## InNi5 in P-62m, No. 189
DFT (r2SCAN) results
density of states within about 0.2 eV of the Fermi level: 1.205 states/eV per atom
spin polarisation near the Fermi level: -62.67 %
largest spin moment on one atom: 0.610 μB